First-principles data

Q: What does HSE06 give for the neutral v(C) defect (next to 1 Mo, 3 Ta and 2 V) in Ta4VMoC4 (tantalum vanadium molybdenum carbide) [P-1, no. 2] (relative to the pure elements, supercell of 30 atoms) (remark: doubtful: it includes the strain energy of another functional's geometry)?
A: The defect formation energy is 0.3 eV.

Q: What does r2SCAN give for the neutral O(i) defect in ScZrSi (scandium zirconium silicide) [P4/nmm, no. 129] (relative to the pure elements, supercell of 24 atoms)?
A: The defect formation energy is -4.9 eV.

Q: What does r2SCAN give for the neutral V(Ir) defect (next to 12 Ir) in intermetallic Ir2Rh [P4/mmm, no. 123] (54-atom supercell, Ir-rich conditions)?
A: The defect formation energy is 1.8 eV.

Q: What does PET-MAD-S 1.6 (machine-learned potential) give for the neutral V(In) defect in intermetallic Mg3Au2In [Pmc21, no. 26] (relative to the pure elements, supercell of 24 atoms)?
A: The defect formation energy is 0.7 eV.